DFT results

| crystal | system | functional | Ge–N(leaving group) distance [angstrom] | absolute value of the imaginary frequency [cm-1] |
|---|---|---|---|---|
| sixth transition state in the aqueous cleavage of the Ge-N bond of GeF3-NHGe(OH)3 (a cluster model of the oxidised surface of a nitride of Ge) by HF2⁻ | 3 further explicit waters, etchant at 1 mol/L, associative path; at this point: Ge-N breaks and H transfer | B3LYP-D4/C-PCM | 3.491 | 48 |